Simulation summary

With r²SCAN with hybrid band edges, we obtain for amorphous Hf0.8Si0.2O1.22N0.52 on GaN (remark: a learned potential made the glass; this method failed a lab check: barrier for electrons) a conduction band discontinuity ΔE_c (positive if higher in Hf₀.₈Si₀.₂O₁.₂₂N₀.₅₂) of 1.459 eV.
With r²SCAN with HSE06 band edges, we obtain for a Zn₃Cu gate electrode on amorphous SiO₂ (remark: a learned potential made the glass; doubtful) a Schottky barrier height for holes of 5.161 eV.
Calculations on TiO₂(112) [I4₁/amd] grown on Ta₃I₇(001) [Cmce] with r²SCAN+rVV10 yield a work of separation W_sep of 0.16 J/m2, a shortest nearest-neighbour distance across the interface of 2.98 Å and an interface dipole (ID) of 0.35 eV.
With DFT-r2SCAN, we obtain for Be in place of Ga or In at the interface of In0.25Ga0.75As on GaAs(001) (1.56×10¹⁴ per cm²) an E_rel (Ga site, In₀.₂₅Ga₀.₇₅As interior, main interface site = 0) of 0.00 eV.
With r²SCAN+rVV10 with HSE06 band edges, we obtain for the Sb(0001)/monazite-type LaPO₄(001) interface a Schottky barrier height for electrons of 3.28 eV.
Calculations on I41/amd HfSiO4(100) on P4/mmm TiAl(001) with r²SCAN+rVV10 (remark: this method missed its lab check) yield a film electronic permittivity (out-of-plane) of 3.66.
Calculations on the SiC₂N₄(110) [Pn3̄m]/ErAuSn(110) [F4̄3m] interface with r²SCAN+rVV10 with HSE06 band edges (remark: 4f levels left out) yield a valence band discontinuity ΔE_v (positive if higher in SiC₂N₄) of -2.99 eV and a conduction band discontinuity ΔE_c (positive if higher in SiC₂N₄) of 2.54 eV.
With r²SCAN+rVV10 with HSE06 band edges, we obtain for the Cu(001)/lithiophosphate-type Li₃PO₄(110) interface a Schottky barrier height for electrons of 4.26 eV.
Calculations on the AlSb–GaSb heterointerface, coherently strained to (001)-oriented InAs with HSE06 + SOC yield a conduction band discontinuity ΔE_c (positive if higher in GaSb) of -0.363 eV, a valence band discontinuity ΔE_v (positive if higher in AlSb) of -0.446 eV, a computed E_g(AlSb) of 1.419 eV and a computed E_g(GaSb) of 0.610 eV. In the lab, the interface of GaSb with AlSb shows a conduction band offset of 0.49 eV (AlSb's edge is the higher) and a valence band offset of 0.4 eV (in size).
With r²SCAN+rVV10, we obtain for the 2D heterostructure GaTe/ZrS₃ an interfacial binding energy (E_b) of 14.29 meV/Å^2, a d_interlayer of 3.632 Å and an interfacial dipole shift of -0.079 eV.
With r²SCAN+rVV10 with HSE06 band edges, we obtain for P21/m HfTe3(001) on P-3m1 HfS2(0001) (remark: this method failed a lab check: a barrier's change between two metals on one substrate) a Schottky barrier height for electrons of 0.31 eV and a Schottky barrier height for holes of 1.54 eV.
Calculations on Pmmn RuB2(110) on I4mm Pb2ZrTiO6(100) [perovskite (110)] with r²SCAN+rVV10 yield a shortest nearest-neighbour distance across the interface of 1.41 Å.
Calculations on Pnma SrZrO3(010) on Fm-3m Cu(100) with r²SCAN+rVV10 (remark: this method missed its lab check) yield a film electronic permittivity (out-of-plane) of 4.25.
Calculations on the Ge₂Sb₂Te₅(0001) [P3̄m1]/Pr₂O₃(011̄1) [P3̄m1] interface with r²SCAN+rVV10 with HSE06 band edges (remark: 4f levels left out) yield a valence band discontinuity ΔE_v (positive if higher in Ge₂Sb₂Te₅) of 1.70 eV and a conduction band discontinuity ΔE_c (positive if higher in Ge₂Sb₂Te₅) of -3.17 eV.
Calculations on Fm-3m CaF2(110) on I-42d ZnSnP2(110) with r²SCAN+rVV10 yield a work of separation W_sep of 0.79 J/m2, a shortest nearest-neighbour distance across the interface of 2.13 Å and an interface dipole (ID) of -1.97 eV.
With r²SCAN+rVV10, we obtain for NiSi₂(110) [Fm3̄m] grown on CoS₂(100) [Pa3̄] a work of separation W_sep of 0.78 J/m2, a shortest nearest-neighbour distance across the interface of 2.21 Å and a V_CPD of -0.13 eV.
With DFT-r2SCAN, we obtain for crystalline HfMoC2 on amorphous Al2O3 with 2 O/nm² between them (remark: a learned potential made the glass) a vacuum work function of the separated metal slab of 4.727 eV and a work per unit area to separate the interface without relaxation of 3.365 J/m2.
With r²SCAN+rVV10, we obtain for BiITe on In2Se3-oct an interfacial binding energy (E_b) of 12.36 meV/Å^2, a d_interlayer of 3.54 Å and an interfacial dipole shift of -0.154 eV.
With HSE06 + SOC, we obtain for Zn0.3125Mg0.6875S0.625Se0.375/GaAs0.25P0.625Sb0.125 on Ge(110) a valence band discontinuity ΔE_v (positive if higher in Zn₀.₃₁₂₅Mg₀.₆₈₇₅S₀.₆₂₅Se₀.₃₇₅) of -1.854 eV, a computed E_g(Zn₀.₃₁₂₅Mg₀.₆₈₇₅S₀.₆₂₅Se₀.₃₇₅) of 3.506 eV and a computed E_g(GaAs₀.₂₅P₀.₆₂₅Sb₀.₁₂₅) of 1.558 eV.
With r²SCAN+rVV10 with HSE06 band edges, we obtain for the NiF₂(100) [P4₂/mnm]/HfSiO₄(110) [I4₁/amd] interface a valence band discontinuity ΔE_v (positive if higher in NiF₂) of -0.29 eV and a conduction band discontinuity ΔE_c (positive if higher in NiF₂) of -1.60 eV.
With DFT-r2SCAN, we obtain for C in place of As at the interface of Ag(110) on GaAs(110) (2.2×10¹⁴ per cm²) (remark: the reference site may not be converged; a lone dopant may differ; an idealized interface; this method failed its lab check on Si and Ge) an energy of segregation to the interface from within GaAs of -0.52 eV.
Calculations on SiGe with an amorphous Ta₀.₉Al₀.₁O₂.₄ overlayer with DFT-r2SCAN (remark: a learned potential made the glass; this method failed its lab check) yield a dielectric film density of 6.533 g/cm3 and an insulator ε_∞ of 3.785.
With r²SCAN+rVV10, we obtain for CaAg(111) [Cmcm] grown on Ba₂PbO₄(001) [I4/mmm] (remark: this method failed a lab check: work of separation) a work of separation W_sep of 1.63 J/m2.
Calculations on the interface between ScSi and Si(100), with Sn segregated at the interface with r²SCAN with HSE06 band edges (remark: this method failed its lab check) yield a Schottky barrier height for electrons of 0.27 eV and a Schottky barrier height for holes of 0.85 eV.